Computed values

With r²SCAN, we obtain for a neutral rhodium-site vacancy in InRh2S4 in Fd-3m (in the rhodium-rich limit) an energy of formation of 1.07 eV.